Simulation summary

Within a learned potential, Reuss's bound at 300 K, on a structure that the potential relaxed and DFT didn't, Ni3MnO4 (R-3m) is found to have a Reuss-averaged bulk modulus BR at 300 K (ML potential) of 192.2 GPa.
Cu3Ge4As7 (R3) was studied in a learned potential, Reuss's bound at 300 K, on a structure that the potential relaxed and DFT didn't, where its Reuss-averaged bulk modulus BR at 300 K (ML potential) equals 76 GPa.
NbV2P (P42/mmc) was studied in a learned potential, Reuss's bound at 300 K, on a structure that the potential relaxed and DFT didn't, where its Reuss-averaged bulk modulus BR at 300 K (ML potential) equals 190 GPa.
Within a learned potential, Reuss's bound at 300 K, on a structure that the potential relaxed and DFT didn't, LiMoF4 (Cmmm) is found to have a Reuss-averaged bulk modulus BR at 300 K (ML potential) of 52 GPa.
Cu3Si5P8 (C2) was studied in a learned potential, Reuss's bound at 300 K, on a structure that the potential relaxed and DFT didn't, where its Reuss-averaged bulk modulus BR at 300 K (ML potential) equals 103.4 GPa.
Mg2Pd5HgTl2 (R-3m) was studied in a learned potential, Reuss's bound at 300 K, on a structure that the potential relaxed and DFT didn't, where its Reuss-averaged bulk modulus BR at 300 K (ML potential) equals 116.9 GPa.
Within a learned potential, Reuss's bound at 300 K, on a structure that the potential relaxed and DFT didn't, Sr3HfBi5 (P63/mcm) is found to have a Reuss-averaged bulk modulus BR at 300 K (ML potential) of 37.1 GPa.
Ba2Mg17 (R-3m) was studied in a learned potential, Reuss's bound at 300 K, on a structure that the potential relaxed and DFT didn't, where its Reuss-averaged bulk modulus BR at 300 K (ML potential) equals 30.5 GPa.
Within a learned potential, Reuss's bound at 300 K, on a structure that the potential relaxed and DFT didn't, Dy3Hg3Sn2 (Cmcm) is found to have a Reuss-averaged bulk modulus BR at 300 K (ML potential) of 66.8 GPa.
Within a learned potential, Reuss's bound at 300 K, on a structure that the potential relaxed and DFT didn't, SrOsB4 (Cmmm) is found to have a Reuss-averaged bulk modulus BR at 300 K (ML potential) of 181 GPa.
Within a learned potential, Reuss's bound at 300 K, on a structure that the potential relaxed and DFT didn't, La3Au3Sb4 (I-43d) is found to have a Reuss-averaged bulk modulus BR at 300 K (ML potential) of 85.2 GPa.
Within PET-OMAD, Reuss's bound at 300 K (on a structure that the potential relaxed and DFT didn't), Na2ZnGeSe4 (I-42m) is found to have a Reuss-averaged bulk modulus BR at 300 K (ML potential) of 25 GPa.
LuMgNi2B8 (Amm2) was studied in PET-OMat, Reuss's bound at 300 K, on a structure that the potential relaxed and DFT didn't, where its Reuss-averaged bulk modulus BR at 300 K (ML potential) equals 182.7 GPa.
MgTcSi (P4/nmm) was studied in a learned potential, Reuss's bound at 300 K, on a structure that the potential relaxed and DFT didn't, where its Reuss-averaged bulk modulus BR at 300 K (ML potential) equals 112.3 GPa.
Ni2MnGeO6 (R3) was studied in PET-OMat, Reuss's bound at 300 K (on a structure that the potential relaxed and DFT didn't), where its Reuss-averaged bulk modulus BR at 300 K (ML potential) equals 164 GPa.
Within a learned potential, Reuss's bound at 300 K, on a structure that the potential relaxed and DFT didn't, layered LiVO2 is found to have a Reuss-averaged bulk modulus BR at 300 K (ML potential) of 118.4 GPa.
KMo3Te3 (P63/m) was studied in a learned potential, Reuss's bound at 300 K, on a structure that the potential relaxed and DFT didn't, where its Reuss-averaged bulk modulus BR at 300 K (ML potential) equals 26 GPa.
In experiments on LiNO3 (R-3c), the bulk modulus is 40 GPa. LiNO3 (R-3c) was studied in PET-OMAD, Reuss's bound at 300 K (on a structure that the potential relaxed and DFT didn't), where its Reuss-averaged bulk modulus BR at 300 K (ML potential) equals 34 GPa.
LaTeBr (Pnma) was studied in a learned potential, Reuss's bound at 300 K, on a structure that the potential relaxed and DFT didn't, where its Reuss-averaged bulk modulus BR at 300 K (ML potential) equals 58.7 GPa.
CrSi2-type NbGe2 was studied in a learned potential, Reuss's bound at 300 K, on a structure that the potential relaxed and DFT didn't, where its Reuss-averaged bulk modulus BR at 300 K (ML potential) equals 147.6 GPa.
Within a learned potential, Reuss's bound at 300 K, on a structure that the potential relaxed and DFT didn't, Zr5Pb3P (P63/mcm) is found to have a Reuss-averaged bulk modulus BR at 300 K (ML potential) of 109.3 GPa.
Within a learned potential, Reuss's bound at 300 K, on a structure that the potential relaxed and DFT didn't, TmHg2Zn (Fm-3m) is found to have a Reuss-averaged bulk modulus BR at 300 K (ML potential) of 73.9 GPa.
TaSiSb (P4/nmm) was studied in PET-OMAD, Reuss's bound at 300 K (on a structure that the potential relaxed and DFT didn't), where its Reuss-averaged bulk modulus BR at 300 K (ML potential) equals 141 GPa.
Within PET-OMAD, Reuss's bound at 300 K (on a structure that the potential relaxed and DFT didn't), LiTi3N4 (Cmmm) is found to have a Reuss-averaged bulk modulus BR at 300 K (ML potential) of 228 GPa.